RbK2PdF5 [P4/mbm], electrons by HSE06 + SOC (remark: The electrons are so heavy that they may hop rather than move in bands, which the calculation assumes) => thermoelectric power (TEP) at 900 K with doping of 1e+18 per cubic centimetre -813 uV/K, thermoelectric power (TEP) at 900 K with doping of 1e+19 per cubic centimetre -615 uV/K, thermoelectric power (TEP) at 900 K with doping of 1e+20 per cubic centimetre -416 uV/K, thermoelectric power (TEP) at 900 K with doping of 1e+21 per cubic centimetre -211 uV/K
Ca$_{3}$ZnMnO$_{6}$ [R-3c], 600 K by r2SCAN+U => frequency at 50% cumulative lattice thermal conductivity 80 cm-1, frequency at 90% cumulative lattice thermal conductivity 357 cm-1